Task: estimate the PBEsol result for ZrSi2O6 (C222) (constrained to the TiSi2O6 lattice).
Answer: mean distance to the nearest neighbour 1.635 Å and mean distance from the Zr site to its 4 nearest neighbours 1.924 Å